Task: estimate the GGA-PBEsol result for F2 H1 Tl1 [No. 194].
Answer: K0 24 GPa

Task: estimate the PET-OMat-S (machine-learned potential) result for Fe3 Ir4 V1 [No. 139] (remark: not the ground state; doubtful: it relaxed to a cell whose proportions differ from the given one's by over 8%).
Answer: K0 156 GPa